Crystal	Case	Functional	Electronic density of states near the Fermi level (within about 0.2 eV) [states/eV per atom]	Spin polarisation in the vicinity of the Fermi level [%]	Maximum local spin moment [μ_B]
Ta2Fe3Co	(10-10) film, around 12 Å in thickness, indices relative to the ordered structure's axes, outermost Fe exchanged for Mn	PBEsol	1.274	-2.96	2.940